Computed values

LDA predicts that ordered Mg₀.₄Zn₀.₆Se₀.₆Te₀.₂S₀.₂ (space group #8) (remark: doubtful: it includes the strain energy of another functional's geometry) has an alloy formation enthalpy from the Cm parent compounds Mg₂Zn₃Se₃Te₂ and Mg₂Zn₃Se₃S₂ of 18.30 meV/atom.